Computed values

CaNbN₂ (I4₁/amd, tetragonal), (001) surface plane, slab: large by BEEF-vdW, on RPBE's structures -> adsorption energy of O by BEEF-vdW -1.18 eV
φ-AgIn₂, (110) surface plane by BEEF-vdW, on RPBE's structures (remark: relaxed again to a volume 9% larger than its try's) -> adsorption energy of O by BEEF-vdW 0.31 eV, adsorption energy of OOH by BEEF-vdW 3.04 eV, adsorption energy of O less that of OOH by BEEF-vdW -2.73 eV
AlTi₃N₂ MAX phase, (10-10) surface plane by BEEF-vdW, on RPBE's structures -> adsorption energy of O by BEEF-vdW -2.66 eV
Pd5Se8 (P-1), (001) surface, slab: large by BEEF-vdW, on RPBE's structures -> adsorption energy of O by BEEF-vdW 2.38 eV, adsorption energy of CO by BEEF-vdW -0.08 eV, adsorption energy of O less that of CO by BEEF-vdW 2.46 eV
La₂NF (R-3m, rhombohedral), (0001) surface plane by BEEF-vdW, on RPBE's structures -> adsorption energy of O by BEEF-vdW -2.94 eV
ZrCu (Cm, monoclinic), (001) surface plane by BEEF-vdW, on RPBE's structures -> adsorption energy of O by BEEF-vdW -2.78 eV
Ti₆Ge₅ (Ibam, orthorhombic), (010) surface plane by BEEF-vdW, on RPBE's structures -> adsorption energy of O by BEEF-vdW -2.56 eV
Co₂AlB₂ (Cmmm, orthorhombic), (111) surface plane by BEEF-vdW, on RPBE's structures -> adsorption energy of O by BEEF-vdW -1.12 eV